Calculated properties

| formula | case | functional | remark | result |
|---|---|---|---|---|
| the aqueous cleavage of the Si-Si bond of SiF-Si across the dimer of a nine-atom cage cut from Si(100) and capped with H (a cluster model of silicon) by HF2⁻ | 3 further explicit waters, etchant at 1 mol/L, associative path | ωB97M-V/C-PCM//B3LYP-D4 | this method missed its lab check | Gibbs free energy of association of the separated reactants into the reactant complex at 25 °C 36.4 kJ/mol; Gibbs energy of activation Δ‡G for TS1 measured from the isolated reactants (formation of the Si-F bond, 25 °C) 44.2 kJ/mol; G(first intermediate, adduct) − G(separated reactants) at 25 °C 33.2 kJ/mol; G$_{rel}$ of the second TS (Si–Si bond rupture, 25 °C, zero at the isolated reactants) 40.0 kJ/mol; ΔG of the second intermediate vs. separated reactants (bond broken, new group bound to the center, 25 °C) 33.7 kJ/mol; G(TS3) − G(separated reactants) at 25 °C for forming the Si–O bond with 2 H transfers 56.1 kJ/mol |
| aqueous cleavage of the B-O bond of [B(OH)F2-OSiH3]⁻ (a cluster model of borosilicate glass) by H3PO4 | 3 additional explicit water molecules, 1 M etchant, dissociative pathway | PBE0-D3(BJ)/SMD//B3LYP-D4 | this method missed its lab check | Gibbs free energy of association of the separated reactants into the reactant complex at 25 °C 1.2 kJ/mol; Gibbs energy of the first transition state relative to the separated reactants (B-O breaks and H transfer, 25 °C) 53.4 kJ/mol; free energy of the bond-cleaved intermediate (no replacement group bound) with respect to the isolated reactants at 25 °C 47.8 kJ/mol; relative Gibbs energy of the post-reaction complex (25 °C, separated reactants as zero) 0.4 kJ/mol |